Simulation summary

bare (100) face of germanium (asymmetric dimers, p(2×2) periodicity) versus noncrystalline SiO2 carrying 4.1 OH groups per square nanometre, initial uptake of SiCl4 with no inhibitor, precursor at 10 Pa / transition-state theory on rev-vdW-DF2//r²SCAN+rVV10 (no better than guessing on published processes) (remark: this method missed its lab check on sticking probabilities; first steps on ideal surfaces, not a film's selectivity; one patch of a glass that a learned potential made; the limits are for a further step that takes 1 s or no time; the reference surface relaxed to a lower form; the slab has a lower form; this approach missed its lab check on selectivity; uptake on bare Ge may be too low) / lower limit of log10 of the uptake rate on bare Ge over that on SiO2 (600 °C) 0.2 / upper limit of log10 of the uptake rate on bare Ge over that on SiO2 (500 °C) 4.0 / upper limit of log10 of the uptake rate on bare Ge over that on SiO2 (600 °C) 3.6